Computed values

formula	symmetry	theory	result
MgAlSi	Pnma	r²SCAN	TDDFT absorption depth at 30.4 nm 498.2 nm; TDDFT absorption depth at 58.4 nm 178.7 nm; reflectance at a wavelength of 30.4 nm from time-dependent density functional theory 0.08 %; reflectance at a wavelength of 58.4 nm from time-dependent density functional theory 2.8 %; α⁻¹(30.4 nm)/α⁻¹(58.4 nm) 2.8
Ag2FeSiS4	Pmn21	r²SCAN	TDDFT absorption depth at 30.4 nm 33.0 nm; TDDFT absorption depth at 58.4 nm 14.6 nm; reflectance at a wavelength of 30.4 nm from time-dependent density functional theory 0.30 %; reflectance at a wavelength of 58.4 nm from time-dependent density functional theory 7.3 %
Cu2FeGeS4	Pmn21	r²SCAN	TDDFT absorption depth at 30.4 nm 54.9 nm; TDDFT absorption depth at 58.4 nm 15.6 nm; reflectance at a wavelength of 30.4 nm from time-dependent density functional theory 0.25 %; reflectance at a wavelength of 58.4 nm from time-dependent density functional theory 10.1 %
RuIrO4	Cmmm	r²SCAN	TDDFT absorption depth at 30.4 nm 11.8 nm; TDDFT absorption depth at 58.4 nm 6.4 nm; reflectance at a wavelength of 30.4 nm from time-dependent density functional theory 2 %; reflectance at a wavelength of 58.4 nm from time-dependent density functional theory 12.3 %
MnCoB3	Cmcm	r²SCAN	TDDFT absorption depth at 30.4 nm 22.6 nm; TDDFT absorption depth at 58.4 nm 6.0 nm; reflectance at a wavelength of 30.4 nm from time-dependent density functional theory 1.16 %; reflectance at a wavelength of 58.4 nm from time-dependent density functional theory 35.3 %
ordered In0.5Al0.5P	P-4m2	r²SCAN	TDDFT absorption depth at 30.4 nm 65.7 nm; TDDFT absorption depth at 58.4 nm 40.2 nm; reflectance at a wavelength of 30.4 nm from time-dependent density functional theory 0.09 %; reflectance at a wavelength of 58.4 nm from time-dependent density functional theory 3.2 %
Gd2Co2Al	Immm	r²SCAN	TDDFT absorption depth at 30.4 nm 16.9 nm; TDDFT absorption depth at 58.4 nm 17.5 nm; reflectance at a wavelength of 30.4 nm from time-dependent density functional theory 1.22 %; reflectance at a wavelength of 58.4 nm from time-dependent density functional theory 1.8 %
RhV2S4	C2/m	r²SCAN	TDDFT absorption depth at 30.4 nm 36.4 nm; TDDFT absorption depth at 58.4 nm 7.8 nm; reflectance at a wavelength of 30.4 nm from time-dependent density functional theory 0.30 %; reflectance at a wavelength of 58.4 nm from time-dependent density functional theory 27.1 %
zinc-blende BP	-	r²SCAN	TDDFT absorption depth at 30.4 nm 80.7 nm; TDDFT absorption depth at 58.4 nm 12.9 nm; reflectance at a wavelength of 30.4 nm from time-dependent density functional theory 0.61 %; reflectance at a wavelength of 58.4 nm from time-dependent density functional theory 28.2 %
alpha-B	R-3m	r²SCAN	TDDFT absorption depth at 30.4 nm 60.3 nm; TDDFT absorption depth at 58.4 nm 7.0 nm; reflectance at a wavelength of 30.4 nm from time-dependent density functional theory 1.29 %; reflectance at a wavelength of 58.4 nm from time-dependent density functional theory 33.0 %
Ti5Si3	P63/mcm	r²SCAN	TDDFT absorption depth at 30.4 nm 9.7 nm; TDDFT absorption depth at 58.4 nm 40.0 nm; reflectance at a wavelength of 30.4 nm from time-dependent density functional theory 1.52 %; reflectance at a wavelength of 58.4 nm from time-dependent density functional theory 9.2 %
Mo3Si4	I4/mmm	r²SCAN	TDDFT absorption depth at 30.4 nm 13.8 nm; TDDFT absorption depth at 58.4 nm 12.1 nm; reflectance at a wavelength of 30.4 nm from time-dependent density functional theory 0.85 %; reflectance at a wavelength of 58.4 nm from time-dependent density functional theory 43.5 %
GdMoO4Br	P-1	r²SCAN	TDDFT absorption depth at 30.4 nm 21.4 nm; TDDFT absorption depth at 58.4 nm 13.5 nm; reflectance at a wavelength of 30.4 nm from time-dependent density functional theory 0.65 %; reflectance at a wavelength of 58.4 nm from time-dependent density functional theory 3.88 %
FeB-type YPt	-	r²SCAN	TDDFT absorption depth at 30.4 nm 9.8 nm; TDDFT absorption depth at 58.4 nm 12.8 nm; reflectance at a wavelength of 30.4 nm from time-dependent density functional theory 3.06 %; reflectance at a wavelength of 58.4 nm from time-dependent density functional theory 3.4 %
Y2FeC2	C2/m	r²SCAN	TDDFT absorption depth at 30.4 nm 17.3 nm; TDDFT absorption depth at 58.4 nm 20.3 nm; reflectance at a wavelength of 30.4 nm from time-dependent density functional theory 2.47 %; reflectance at a wavelength of 58.4 nm from time-dependent density functional theory 1.8 %
Ba7Ir6O19	C2/m	r²SCAN	TDDFT absorption depth at 30.4 nm 17.3 nm; TDDFT absorption depth at 58.4 nm 5.1 nm; reflectance at a wavelength of 30.4 nm from time-dependent density functional theory 1.74 %; reflectance at a wavelength of 58.4 nm from time-dependent density functional theory 15.1 %
CeMn2Si2	I4/mmm	r²SCAN	TDDFT absorption depth at 30.4 nm 38.3 nm; TDDFT absorption depth at 58.4 nm 19.6 nm; reflectance at a wavelength of 30.4 nm from time-dependent density functional theory 0.52 %; reflectance at a wavelength of 58.4 nm from time-dependent density functional theory 3.7 %
TlMn2S4	P2/m	r²SCAN	TDDFT absorption depth at 30.4 nm 42.5 nm; TDDFT absorption depth at 58.4 nm 13.6 nm; reflectance at a wavelength of 30.4 nm from time-dependent density functional theory 0.23 %; reflectance at a wavelength of 58.4 nm from time-dependent density functional theory 9.4 %
URuSb	P-62m	r²SCAN	TDDFT absorption depth at 30.4 nm 18.1 nm; TDDFT absorption depth at 58.4 nm 12.1 nm; reflectance at a wavelength of 30.4 nm from time-dependent density functional theory 0.87 %; reflectance at a wavelength of 58.4 nm from time-dependent density functional theory 5.3 %
MnP-type PdGe	Pnma	r²SCAN	TDDFT absorption depth at 30.4 nm 16.0 nm; TDDFT absorption depth at 58.4 nm 12.1 nm; reflectance at a wavelength of 30.4 nm from time-dependent density functional theory 0.72 %; reflectance at a wavelength of 58.4 nm from time-dependent density functional theory 8.5 %
Sr2FeMoO6	Fm-3m	r²SCAN	TDDFT absorption depth at 30.4 nm 11.5 nm; TDDFT absorption depth at 58.4 nm 8.2 nm; reflectance at a wavelength of 30.4 nm from time-dependent density functional theory 1.69 %; reflectance at a wavelength of 58.4 nm from time-dependent density functional theory 7 %
AgAl3As2Te2	P-4m2	r²SCAN	TDDFT absorption depth at 30.4 nm 62.1 nm; TDDFT absorption depth at 58.4 nm 39.3 nm; reflectance at a wavelength of 30.4 nm from time-dependent density functional theory 0.07 %; reflectance at a wavelength of 58.4 nm from time-dependent density functional theory 2.62 %
CuMn2S4	Fd-3m	r²SCAN	TDDFT absorption depth at 30.4 nm 54.3 nm; TDDFT absorption depth at 58.4 nm 11.6 nm; reflectance at a wavelength of 30.4 nm from time-dependent density functional theory 0.27 %; reflectance at a wavelength of 58.4 nm from time-dependent density functional theory 16.3 %
Zr4C3N	R-3m	r²SCAN	TDDFT absorption depth at 30.4 nm 7.3 nm; TDDFT absorption depth at 58.4 nm 11.5 nm; reflectance at a wavelength of 30.4 nm from time-dependent density functional theory 6.74 %; reflectance at a wavelength of 58.4 nm from time-dependent density functional theory 17.7 %
rock-salt SrS	Fm-3m	r²SCAN	TDDFT absorption depth at 30.4 nm 43.5 nm; TDDFT absorption depth at 58.4 nm 14.6 nm; reflectance at a wavelength of 30.4 nm from time-dependent density functional theory 0.90 %; reflectance at a wavelength of 58.4 nm from time-dependent density functional theory 2.6 %
V6AlSn	Pm-3	r²SCAN	TDDFT absorption depth at 30.4 nm 21.4 nm; TDDFT absorption depth at 58.4 nm 23.4 nm; reflectance at a wavelength of 30.4 nm from time-dependent density functional theory 0.38 %; reflectance at a wavelength of 58.4 nm from time-dependent density functional theory 7.5 %
Ca3RuO6	R-3	r²SCAN	TDDFT absorption depth at 30.4 nm 13.4 nm; TDDFT absorption depth at 58.4 nm 10.7 nm; reflectance at a wavelength of 30.4 nm from time-dependent density functional theory 2.82 %; reflectance at a wavelength of 58.4 nm from time-dependent density functional theory 4.37 %
cubic perovskite BaRuO3	-	r²SCAN	TDDFT absorption depth at 30.4 nm 16.7 nm; TDDFT absorption depth at 58.4 nm 4.6 nm; reflectance at a wavelength of 30.4 nm from time-dependent density functional theory 1.94 %; reflectance at a wavelength of 58.4 nm from time-dependent density functional theory 17.4 %
Ti2CuAl5	Pbam	r²SCAN	TDDFT absorption depth at 30.4 nm 26.6 nm; TDDFT absorption depth at 58.4 nm 55.4 nm; reflectance at a wavelength of 30.4 nm from time-dependent density functional theory 0.27 %; reflectance at a wavelength of 58.4 nm from time-dependent density functional theory 4.55 %
ordered AlAs0.5P0.5	P-4m2	r²SCAN	TDDFT absorption depth at 30.4 nm 176.8 nm; TDDFT absorption depth at 58.4 nm 67.0 nm; reflectance at a wavelength of 30.4 nm from time-dependent density functional theory 0.13 %; reflectance at a wavelength of 58.4 nm from time-dependent density functional theory 4.4 %
rock-salt CdO	-	r²SCAN	TDDFT absorption depth at 30.4 nm 8.5 nm; TDDFT absorption depth at 58.4 nm 11.5 nm; reflectance at a wavelength of 30.4 nm from time-dependent density functional theory 2.03 %; reflectance at a wavelength of 58.4 nm from time-dependent density functional theory 5.95 %
lacunar spinel GaV4Se8	F-43m	r²SCAN	TDDFT absorption depth at 30.4 nm 92.1 nm; TDDFT absorption depth at 58.4 nm 15.3 nm; reflectance at a wavelength of 30.4 nm from time-dependent density functional theory 0.11 %; reflectance at a wavelength of 58.4 nm from time-dependent density functional theory 13.8 %